First-principles data

## CoSi2 (Fm-3m, No. 225), Al on Si's site near Si on Co's site
r²SCAN results
distance from the Al defect atom to the nearest Si site of the perfect lattice: 0.11 Å